Relaxed structures from a DFT study of C on Si's site next to S on O's site in SiO2 (P3221)

They can include metastable forms, forms that only their symmetry keeps from distorting, and reference structures, such as a clean host or a free molecule. Many lattices were held, and may come from another functional. Learned potentials proposed many of the starting structures, and made any amorphous part.

A supercell with the defect (1 C, 95 O, 1 S and 47 Si atoms, charge +1, net moment 1 μB), relaxed in HSE06:
144
Lattice="-12.2981 4.2602 0 -2.4596 -12.7805 0 7.3788 4.2602 10.8321" pbc="T T T"
Si -8.471 -6.283 0.004
Si -3.614 -6.28 0.011
Si -6.095 -1.991 0.013
Si -10.926 -1.918 0.02
Si -8.59 2.293 0.027
O -4.719 -10.289 0.632
O -6.989 -6.097 0.597
O -2.127 -6.037 0.566
S -11.935 -5.481 0.579
O -2.343 -11.332 0.727
O -9.486 -1.708 0.694
O -4.643 -1.715 0.652
O -12.019 2.531 0.659
O -7.155 2.581 0.689
O -2.186 -2.473 1.134
O -4.709 1.771 1.147
O -9.392 -6.847 1.217
O -4.554 -6.763 1.227
O -7.067 -2.543 1.18
O -11.962 -2.384 1.166
O -9.581 1.708 1.151
Si -3.668 -10.841 1.696
Si -6.036 -6.537 1.824
Si -1.137 -6.446 1.771
Si -8.511 -2.277 1.842
Si -3.634 -2.236 1.796
Si -11.018 2.004 1.813
Si -6.14 2.052 1.831
Si -10.8 -6.585 1.947
O -1.592 -7.844 2.423
O -4.14 -3.621 2.435
O -1.651 0.595 2.431
O -11.432 -7.968 2.462
O -6.535 -7.909 2.505
O -9.077 -3.652 2.473
O 0.731 -3.613 2.467
O -6.654 0.674 2.476
O -3.281 -9.732 2.761
O -6.025 -5.373 2.94
O -1.181 -5.322 2.919
O -8.421 -1.185 3.021
O -3.551 -1.122 2.962
O 1.412 -1.143 2.972
O -6.016 3.171 2.985
O -10.739 -5.58 3.2
Si -2.51 -8.544 3.54
Si -7.522 -8.493 3.645
Si -5.048 -4.274 3.597
Si -0.218 -4.235 3.61
Si -7.524 -0.011 3.647
Si -2.615 0.009 3.609
Si -9.921 4.219 3.636
Si -9.941 -4.267 3.688
O -3.548 -7.511 4.22
O -8.433 -7.307 4.247
O -11.026 -3.198 4.214
O -3.526 1.189 4.212
O -5.94 -3.143 4.31
O -1.135 -3.105 4.29
O -8.483 1.082 4.332
O 1.44 1.108 4.26
O -1.591 -9.165 4.701
O -4.093 -4.972 4.693
O 0.704 -4.928 4.734
O -6.543 -0.62 4.775
O -1.71 -0.603 4.79
O -8.991 3.597 4.799
O -4.196 3.63 4.841
O -8.975 -4.774 4.88
Si 1.237 -6.31 5.348
Si -3.6 -6.351 5.354
Si -8.503 -6.216 5.438
Si -6.054 -2.001 5.437
Si -1.193 -1.983 5.443
Si -3.639 2.239 5.437
Si 1.346 2.247 5.4
Si -8.535 2.209 5.48
O -9.551 -1.863 5.866
O -2.136 -6.127 5.984
O -7.039 -6.002 6.063
O -4.634 -1.729 6.138
O 0.269 -1.733 6.062
O -2.186 2.479 6.08
O 2.787 2.482 6.067
O -7.101 2.365 6.193
O 0.302 1.814 6.547
O -4.594 -6.767 6.56
O 0.318 -6.765 6.593
O -7.096 -2.487 6.577
O -2.186 -2.481 6.62
O 2.718 -2.499 6.618
O -4.623 1.661 6.584
O -7.048 6.023 6.58
Si -8.604 -2.267 7.09
Si -6.042 -6.516 7.21
Si -1.158 -6.538 7.198
Si 1.259 -2.232 7.231
Si -1.139 2.037 7.226
Si 3.788 1.977 7.222
Si -3.615 -2.182 7.295
Si -6.033 1.922 7.313
O -1.64 -7.898 7.904
O 3.216 -7.841 7.88
O 0.742 -3.617 7.858
O 3.267 0.601 7.874
O -1.575 0.65 7.92
O -4.112 4.902 7.869
O -4.183 -3.506 8.028
O 3.642 -5.27 8.113
O -6.496 0.553 8.081
O -1.153 -5.366 8.309
O -6.002 -5.369 8.365
O 1.332 -1.106 8.382
O -3.499 -1.044 8.425
O -5.918 3.085 8.421
O 3.846 3.101 8.377
O -1.102 3.187 8.36
Si -7.693 -0.065 8.948
Si 2.288 -8.521 9.015
Si -0.209 -4.255 8.986
Si 2.303 0.004 9.025
Si -5.027 4.275 9.039
Si -0.163 4.301 9.043
Si -5.132 -4.241 9.075
Si -2.522 0.057 9.081
O -6.228 -3.061 9.612
O -1.071 5.499 9.646
O 1.32 -7.42 9.679
O 3.801 -3.205 9.735
O -1.129 -3.115 9.651
O -3.441 1.23 9.69
O 1.4 1.166 9.674
O -5.991 5.402 9.669
O 0.713 -4.908 10.14
O -7.133 -1.113 10.155
O 3.223 -0.671 10.168
O -1.616 -0.62 10.239
O 0.71 3.644 10.23
O -4.057 3.721 10.201
O 5.724 3.657 10.154
O -4.291 -4.823 10.303
C -6.84 -2.323 10.452
Si 1.2 -6.281 10.807
Si 6.215 2.269 10.82
